Computed values

P substituting for Te in Ir2AuTe4 (space group Fd-3m) (1 in 32) was studied in PET-OMAD-S (machine-learned potential), where its substitution energy equals 0.19 eV.

Al substituting for Ge in SrPt4Ge12 (space group Im-3) (1 in 24) was studied in DFT (r2SCAN), where its substitution energy equals -0.02 eV.

A Se substitutional on B (Se_B) in hexagonal titanium diboride (1/16 substitution) was studied in DFT-LDA (remark: doubtful: it includes the strain energy of another functional's geometry), where its substitution energy equals 6.28 eV.

Within BEEF-vdW, C substituting for Se in 2H-TaSe2 (space group P63/mmc) (1 in 16) is found to have a substitution energy of 2.13 eV.

A Cl substitutional on Se (Cl_Se) (6-fold site) in rhombohedral bismuth(III) selenide (space group R-3m) (1/21 substitution) was studied in PBEsol+D3(BJ) (remark: doubtful: it includes the strain energy of another functional's geometry), where its substitution energy equals -0.23 eV.

Within DFT (PBEsol), a Ti substitutional on In (Ti_In) (next to 3 As and 1 P) in Ga3In4P3As4 (space group Cm) (1/12 substitution) is found to have a substitution energy of -0.09 eV.

A Pb substitutional on Ga (Pb_Ga) (site 1 of 4) in Ga4In4PSb7 (space group Pm) (1/8 substitution) was studied in PET-OMat-S (machine-learned potential), where its substitution energy equals 0.79 eV.

A N substitutional on As (N_As) (site 6 of 8) in AlGa3As4 (space group P3m1) (1/24 substitution) was studied in DFT (PBEsol), where its substitution energy equals 0.52 eV.

Within PET-OMat-S (machine-learned potential), a Zr substitutional on Mo (Zr_Mo) in molybdenum monoboride (MoB) (space group C2/c) (1/14 substitution) is found to have a substitution energy of -0.46 eV.

Sb substituting for Sn (site 2 of 3) in Pb3Sn3SSe5 (space group P3m1) (1 in 12) was studied in hybrid DFT (HSE06) (remark: doubtful), where its substitution energy equals 0.93 eV.

An As substitutional on Te (As_Te) (next to 1 Pt and 2 V) in a sheet of V2PtTe6 (1/18 substitution) was studied in PET-OMat-S (machine-learned potential), where its substitution energy equals 0.46 eV.

A Sn substitutional on Bi (Sn_Bi) in BiCu4Mg (space group F-43m) (1/4 substitution) was studied in DFT (r2SCAN) (remark: doubtful), where its substitution energy equals -0.76 eV.